DFT results

wurtzite BP [P63mc] (at 6 GPa) was studied in DFT (LDA), where its frequency of the lowest Γ-point optical mode (negative values denote imaginary frequencies) equals 210.8 cm⁻¹.